When an In atom (bonded to 6 O; 3.95 Å from the defect) at interstitial H (charge -1; as H on metal; nearest metals Ga at 1.6 Å, Zn at 1.7 Å, In at 3.3 Å, Ga at 3.4 Å and In at 3.4 Å) in low-density amorphous InGaZnO$_4$ (5.24 g/cm³) is calculated with LAK on r2SCAN geometries (remark: such values missed their lab check, which had only other elements; a learned potential made the glass; usually not the lowest form at this charge), the C_Q(¹¹⁵In) is -323 MHz.